Simulation summary

* PdAuSn2(10-10) surface (space group #164): RPBE *COOH adsorption energy ΔE from RPBE 0.06 eV
* BiSb3F20 (space group #5): r²SCAN+rVV10 K_0 20 GPa
* ordered Ta0.5Nb0.5O2 (space group #12), Fe interstitial (Fe(i)): the study of a defect (r²SCAN, against HSE06's band edges) ΔH_f of the defect at E_F = E_VBM + E_g/2 in its most favorable growth limit 3.08 eV, ΔE_f of the interstitial (E_F at mid-gap, μ of the pure element) 3.08 eV
* Pb5Bi3(001) surface (space group #38): r²SCAN+rVV10 surface energy γ 0.47 J/m^2
* ZrNbCF (space group #160): r²SCAN magnetic moment per atom 0.00 μB/atom
* CuMg2V2O8(101) surface (space group #14): r²SCAN+U surface energy γ 0.88 J/m^2
* scheelite-type barium tungsten oxide: r²SCAN high-frequency dielectric constant ε_∞ (r2SCAN) 3.27
* LiV2O5 (space group #31): r²SCAN+U K_0 62 GPa
* corundum-type vanadium trioxide (space group #167): r²SCAN+rVV10 calculated band gap E_g 0.00 eV [experiment: V2O3 (phase not stated): band gap = 0.6 eV (approximate, insulating phase below about 150 K)]
* Ho2Pd2Pb(010) surface (space group #65): RPA, on RPBE's structures CO adsorption energy E_ads calculated within the random-phase approximation (RPA) -0.99 eV
* Cd3ZnS4 (space group P-43m), (110) surface: r²SCAN r2SCAN E_ads(H2, molecular) -0.12 eV
* Ba3MgSi2O8(010) surface (space group #15): r²SCAN surface energy γ 0.92 J/m^2